First-principles data

Formula; Symmetry; Case; Theory; Remark; Result
Lu₄In₂O₉; P3̄c1, No. 165; -; r2SCAN+rVV10; -; "theoretical density 8.98 g/cm³; energy relative to competing phases 49 meV atom⁻¹; cohesive energy of the solid 6.48 eV per atom"
NiInCr₄Se₈; F4̄3m, No. 216; -; DFT-r2SCAN; -; volume per atom 21.2 Å³ per atom
Ag₃NbTe₄; P4̄3m, No. 215; -; r2SCAN+rVV10; -; "theoretical density 6.05 g/cm³; energy relative to competing phases 9 meV atom⁻¹; cohesive energy of the solid 3.54 eV per atom"
wurtzite MgTe; P6₃mc, No. 186; -; r2SCAN, without spin-orbit coupling, over all directions; -; conduction-band effective mass 0.20 m_0
HfVO₄; C2/m, No. 12; -; r2SCAN+U; the magnetic order is undecided; "maximum local magnetic moment 0.74 μ_B; μ_0M_s 0.15 T; min(E_non-FM) − EFM 0.0 meV per magnetic atom"
CuCrO2; R-3m; temperature: 300, grain: 20, mass of: Cr, mass: 69.7; Boltzmann equation in r2SCAN+U, with Cr's mass set to 69.7; without scattering by spins; "r2SCAN+U phonon thermal conductivity in the b direction at 300 K from the Boltzmann transport equation with one element's atomic mass changed 61.24 W m-1 K-1; κph ∥ c (300 K, phonon BTE, r2SCAN+U, mass of one atomic species changed) 73.30 W m-1 K-1; mean LTC at 300 K and 20 nm grain size from BTE calculations in r2SCAN with a Hubbard U correction after changing one element's atomic mass 12.75 W m-1 K-1"
ErMg₅Rh₆; Cmmm, No. 65; -; Meep, on r2SCAN; -; "wire grid polarizer contrast ratio at 193 nm 13.0 dB; transmittance of the wire-grid polariser at a wavelength of 193 nm 24 %"
Fe5Co6Al; Immm; -; DFT-PBEsol; -; "mean spin polarisation of the phonon-limited current 93 %; max. current spin polarization P_max over all directions (e–ph scattering only) 95 %; unsigned mean current spin polarisation with phonon scattering alone 93 %; phonon-limited resistivity along the most conductive direction at 300 K 3.27 uOhm cm"
Tl₃PO₄; P6₃, No. 173; -; r2SCAN+rVV10; -; magnetization M 0.00 μB/atom
In₄SnSe₈; P4̄, No. 81; -; r2SCAN+rVV10; -; volume per atom 29.3 Å³ per atom
popovite (Cu₅O₂(AsO₄)₂); -; temperature: 300; r2SCAN+U; -; "four-phonon contribution to the total scattering rate of heat-carrying phonons at 300 K (BTE, r2SCAN+U) 18.0 %; phonon mean free path at 50% cumulative lattice thermal conductivity at 300 K (BTE, r2SCAN+U) 15.2 nm"
CuCd₂BSe₄; I4̄, No. 82; -; DFT-HSE06; -; calculated band-gap energy 1.58 eV